Calculated properties

orthorhombic ScIn2Sn2 (space group Cmmm) by r2SCAN → density 6.87 g/cm³, energy above competing phases 103 meV/atom, cohesive energy 3.27 eV/atom, states at Fermi level 0.50 per eV per atom
monoclinic CoMn3O4 (space group Pm) by r2SCAN+U → volume 12.9 Å³ per atom